First-principles data

crystal & symmetry & theory & principal EFG component Vzz at the Sc site [×10²¹ V/m²] & EFG asymmetry (Sc) & modulus of the scandium nuclear quadrupole coupling e²Qq/h [MHz] & position of the highest-frequency peak in the scandium NQR spectrum [MHz] & principal EFG component Vzz at the Zr site [×10²¹ V/m²] & EFG asymmetry (Zr) \\
\hline
hexagonal ZrScCSe & P-6m2, No. 187 & r2SCAN & -0.18 & 0.00 & 0.945 & 0.203 & 2.20 & 0.00 \\